With HSEsol, we obtain for LaY3N4 (Pm-3m) (remark: doubtful: it includes the strain energy of another functional's geometry) an enthalpy of mixing ΔH_mix from the Fm-3m end members LaN and YN of 79.72 meV per atom.
Calculations on LaYN2 (P4/mmm) with r2SCAN yield an enthalpy of mixing ΔH_mix from the Fm-3m end members LaN and YN of 92.85 meV per atom.